First-principles data

## InLiZn (P6_3/mmc, No. 194)
DFT (r2SCAN) results
hyperbolic bandwidth: 0.00 eV
CIE 1976 a,b chroma: 5
CIE 1976 lightness (L*): 86
a*: 0.00
CIELAB yellow-blue coordinate b*: -5
plasma energy (minimum over polarisation directions): 6.11 eV

## CsSe6Th2 (Immm, No. 71)
r2SCAN+rVV10 results
hyperbolic bandwidth: 1.80 eV
CIE 1976 a,b chroma: 12
CIE 1976 lightness (L*): 61
a*: 3
CIELAB yellow-blue coordinate b*: 11
plasma energy (minimum over polarisation directions): 0.07 eV

## Tl3NbMo2S6 (P-62m)
DFT (r2SCAN) results
hyperbolic bandwidth: 0.85 eV
CIE 1976 a,b chroma: 8
CIE 1976 lightness (L*): 69
a*: 1
CIELAB yellow-blue coordinate b*: -8
plasma energy (minimum over polarisation directions): 0.19 eV

## AgSbSn2Te4 (Cmmm, No. 65)
r2SCAN+rVV10 results
hyperbolic bandwidth: 0.00 eV
CIE 1976 a,b chroma: 2
CIE 1976 lightness (L*): 88
a*: 0.00
CIELAB yellow-blue coordinate b*: -2
plasma energy (minimum over polarisation directions): 1.61 eV

## Al2Cd2Sr (I4/mmm, No. 139)
r2SCAN+rVV10 results
hyperbolic bandwidth: 0.00 eV
CIE 1976 a,b chroma: 8
CIE 1976 lightness (L*): 80
a*: 8
CIELAB yellow-blue coordinate b*: 0.00
plasma energy (minimum over polarisation directions): 5.04 eV

## half-Heusler BiMgNi
r2SCAN+rVV10 results
hyperbolic bandwidth: 0.00 eV
CIE 1976 a,b chroma: 30
CIE 1976 lightness (L*): 59
a*: 7
CIELAB yellow-blue coordinate b*: -29
plasma energy (minimum over polarisation directions): 5.74 eV

## BaSe6Th2 (Immm, No. 71)
r2SCAN+rVV10 results
hyperbolic bandwidth: 1.73 eV
CIE 1976 a,b chroma: 9
CIE 1976 lightness (L*): 60
a*: 9
CIELAB yellow-blue coordinate b*: 3
plasma energy (minimum over polarisation directions): 0.66 eV

## Ba2Sb (I4/mmm)
r2SCAN+rVV10 results
hyperbolic bandwidth: 0.27 eV
CIE 1976 a,b chroma: 2
CIE 1976 lightness (L*): 66
a*: -2
CIELAB yellow-blue coordinate b*: 0.00
plasma energy (minimum over polarisation directions): 0.54 eV

## C2ScW (R-3m, No. 166)
DFT (r2SCAN) results
hyperbolic bandwidth: 0.00 eV
CIE 1976 a,b chroma: 1
CIE 1976 lightness (L*): 71
a*: 0.00
CIELAB yellow-blue coordinate b*: -1
plasma energy (minimum over polarisation directions): 4.98 eV

## 211 MAX phase AlCTa2
DFT (r2SCAN) results
hyperbolic bandwidth: 0.00 eV
CIE 1976 a,b chroma: 5
CIE 1976 lightness (L*): 72
a*: 3
CIELAB yellow-blue coordinate b*: 4
plasma energy (minimum over polarisation directions): 2.48 eV

## CsNbPt (P4/nmm, No. 129)
DFT (r2SCAN) results
hyperbolic bandwidth: 0.54 eV
CIE 1976 a,b chroma: 5
CIE 1976 lightness (L*): 68
a*: -5
CIELAB yellow-blue coordinate b*: 1
plasma energy (minimum over polarisation directions): 0.53 eV

## PdPb2 (I4/mcm)
DFT (r2SCAN) results
hyperbolic bandwidth: 0.00 eV
CIE 1976 a,b chroma: 4
CIE 1976 lightness (L*): 85
a*: 0.00
CIELAB yellow-blue coordinate b*: 4
plasma energy (minimum over polarisation directions): 5.58 eV

## Ni2ScTi2Zr (Pmc2_1, No. 26)
DFT (r2SCAN) results
hyperbolic bandwidth: 0.00 eV
CIE 1976 a,b chroma: 2
CIE 1976 lightness (L*): 76
a*: 2
CIELAB yellow-blue coordinate b*: 2
plasma energy (minimum over polarisation directions): 1.46 eV

## B3Cr5 (I4/mcm, No. 140)
DFT (r2SCAN) results
hyperbolic bandwidth: 0.00 eV
CIE 1976 a,b chroma: 1
CIE 1976 lightness (L*): 77
a*: 1
CIELAB yellow-blue coordinate b*: -1
plasma energy (minimum over polarisation directions): 4.41 eV

## CaPt2Si (I4/mcm, No. 140)
DFT (r2SCAN) results
hyperbolic bandwidth: 0.00 eV
CIE 1976 a,b chroma: 4
CIE 1976 lightness (L*): 78
a*: 2
CIELAB yellow-blue coordinate b*: -3
plasma energy (minimum over polarisation directions): 3.40 eV

## Ba2Sb3Zn2 (I4/mmm, No. 139)
r2SCAN+rVV10 results
hyperbolic bandwidth: 0.69 eV
CIE 1976 a,b chroma: 4
CIE 1976 lightness (L*): 69
a*: 0.00
CIELAB yellow-blue coordinate b*: -4
plasma energy (minimum over polarisation directions): 0.69 eV

## Lu5SbTe4 (R-3m, No. 166)
DFT (r2SCAN) results
hyperbolic bandwidth: 0.00 eV
CIE 1976 a,b chroma: 7
CIE 1976 lightness (L*): 58
a*: 1
CIELAB yellow-blue coordinate b*: 7
plasma energy (minimum over polarisation directions): 4.90 eV

## AlB4Li2 (R-3m, No. 166)
DFT (r2SCAN) results
hyperbolic bandwidth: 1.18 eV
CIE 1976 a,b chroma: 12
CIE 1976 lightness (L*): 70
a*: 7
CIELAB yellow-blue coordinate b*: 11
plasma energy (minimum over polarisation directions): 2.17 eV

## PdCuAl4 (P4/mmm)
DFT (r2SCAN) results
hyperbolic bandwidth: 0.00 eV
CIE 1976 a,b chroma: 26
CIE 1976 lightness (L*): 78
a*: 22
CIELAB yellow-blue coordinate b*: 14
plasma energy (minimum over polarisation directions): 7.31 eV

## Mg2Pt (P4/nmm, No. 129)
DFT (r2SCAN) results
hyperbolic bandwidth: 0.00 eV
CIE 1976 a,b chroma: 6
CIE 1976 lightness (L*): 88
a*: -2
CIELAB yellow-blue coordinate b*: 5
plasma energy (minimum over polarisation directions): 5.92 eV

## In4Mg4Sn (I4/mmm, No. 139)
DFT (r2SCAN) results
hyperbolic bandwidth: 0.00 eV
CIE 1976 a,b chroma: 3
CIE 1976 lightness (L*): 95
a*: -1
CIELAB yellow-blue coordinate b*: 3
plasma energy (minimum over polarisation directions): 5.34 eV

## AlB4Sr (P6/mmm, No. 191)
DFT (r2SCAN) results
hyperbolic bandwidth: 0.00 eV
CIE 1976 a,b chroma: 15
CIE 1976 lightness (L*): 68
a*: -11
CIELAB yellow-blue coordinate b*: 10
plasma energy (minimum over polarisation directions): 4.07 eV

## NiPY (P-6m2, No. 187)
DFT (r2SCAN) results
hyperbolic bandwidth: 0.00 eV
CIE 1976 a,b chroma: 23
CIE 1976 lightness (L*): 71
a*: 6
CIELAB yellow-blue coordinate b*: 22
plasma energy (minimum over polarisation directions): 3.67 eV

## Al6CSiTi2 (R-3m, No. 166)
DFT (r2SCAN) results
hyperbolic bandwidth: 0.00 eV
CIE 1976 a,b chroma: 2
CIE 1976 lightness (L*): 92
a*: -1
CIELAB yellow-blue coordinate b*: 1
plasma energy (minimum over polarisation directions): 3.59 eV